Formula; Theory; Remark; Result
cubic Ni3Ge(100)/cubic SrTiO3(100) interface; r2SCAN+rVV10; this method failed a lab check: work of separation; work of separation 2.36 J/m²
C2/c CaAl4O7(100) on P63/mmc MoTe2(0001); r2SCAN+rVV10; -; "work of separation 0.336 J/m²; shortest distance across 3.16 Å; interface dipole -0.0616 eV"
fcc Al(100)/tetragonal LaCuOSe(102) interface; r2SCAN+rVV10; this method failed a lab check: work of separation; work of separation 1.22 J/m²
kagome CoSn(10-10)/palmierite-type Ba3V2O8(0001) interface, lattice match 2; r2SCAN+rVV10; this method failed a lab check: work of separation; work of separation 0.644 J/m²
B2 TiRe(110)/orthorhombic NiGe(101) interface; r2SCAN+rVV10; -; "work of separation 4.03 J/m²; shortest distance across 2.46 Å; contact potential -0.215 eV"
CsCl-type YbIn(111)/hexagonal TiB2(0001) interface; r2SCAN+rVV10; -; "work of separation 3.77 J/m²; shortest distance across 2.55 Å; contact potential -1.93 eV"
cubic SrMg(110)/cubic LuRh2(110) interface; r2SCAN+rVV10; -; "work of separation 2.64 J/m²; shortest distance across 2.59 Å; contact potential -1.45 eV"
Pm-3m RuAl(110) on P6/mmm HfB2(10-11), fit 2; r2SCAN+rVV10; -; "work of separation 4.28 J/m²; shortest distance across 2.12 Å; contact potential 0.495 eV"
bilayer NaSnPO3F(OH); r2SCAN+rVV10; -; "work of separation 0.566 J/m²; shear stiffness 30.8 GPa/nm; gap between the layers' outermost nuclei 0.217 Å"
fcc Pt(110)/tetragonal Y2BiO2(101) interface; r2SCAN+rVV10; -; "work of separation 2.58 J/m²; shortest distance across 2.17 Å; contact potential 1.83 eV"
body-centered tetragonal In(101)/TiSi2(111) [Fddd] interface, lattice match 2; r2SCAN+rVV10; -; "work of separation 1.20 J/m²; shortest distance across 2.69 Å; contact potential -0.612 eV"
cubic BaO(100)/trigonal CuScS2(11-20) interface; r2SCAN+rVV10; -; "work of separation 1.13 J/m²; shortest distance across 1.90 Å; interface dipole -2.65 eV"
fcc Pt(111)/cubic ScS(100) interface, lattice match 2; r2SCAN+rVV10; -; "work of separation 3.19 J/m²; shortest distance across 2.46 Å; contact potential 3.08 eV"
cubic AgBr(100)/cubic BaZrO3(100) interface, lattice match 3; r2SCAN+rVV10; -; "work of separation 0.667 J/m²; shortest distance across 2.17 Å; interface dipole 2.24 eV"
trigonal TiTe2(0001)/tetragonal Ga2AsP(100) [zincblende (110)] interface; r2SCAN+rVV10; this method failed a lab check: work of separation; work of separation 0.248 J/m²
P63mc CdS(11-20) on R-3c Al2O3(01-12), fit 3; r2SCAN+rVV10; -; "work of separation 0.995 J/m²; shortest distance across 2.27 Å; interface dipole 0.127 eV"
Pm-3m Cu3Au(111) on P4/mmm CoPt(101); r2SCAN+rVV10; -; "work of separation 3.65 J/m²; shortest distance across 2.60 Å; contact potential -0.156 eV"
trigonal Te(10-10)/cubic CaO(100) interface; r2SCAN+rVV10; -; "work of separation 0.373 J/m²; shortest distance across 2.32 Å; interface dipole 1.04 eV"
Im-3m Na(110) on P63/mmc MnBi(10-10); r2SCAN+rVV10; -; "work of separation 1.13 J/m²; shortest distance across 3.13 Å; contact potential -1.52 eV"
tetragonal GeO2(100)/tetragonal Ba3In2O6(001) interface; r2SCAN+rVV10; -; "work of separation 0.554 J/m²; shortest distance across 2.76 Å; interface dipole 0.921 eV"
P63/mmc PtSn(10-10) on Fm-3m ZrC(100); r2SCAN+rVV10; -; "work of separation 1.72 J/m²; shortest distance across 2.03 Å; contact potential 0.431 eV"
C2/m Ni3Sn4(001) on P213 CoSi(100); r2SCAN+rVV10; -; "work of separation 2.47 J/m²; shortest distance across 2.21 Å; contact potential -0.179 eV"
Fm-3m SrS(100) on F-43m InP(110), fit 2; r2SCAN+rVV10; -; "work of separation 0.371 J/m²; shortest distance across 2.72 Å; interface dipole -0.941 eV"
hexagonal Zr(0001)/rhombohedral Ga2O3(0001) interface; r2SCAN+rVV10; this method failed a lab check: work of separation; work of separation 3.25 J/m²